First-principles data

| crystal | symmetry | functional | remark | Rb3NbSe3Te–Rb3TaSe3Te mixing energy (Cmc21 endmembers as reference) [meV per atom] |
|---|---|---|---|---|
| Rb6TaNbSe6Te2 | Cm | DFT (LDA) | doubtful: it includes the strain energy of another functional's geometry | 0.025 |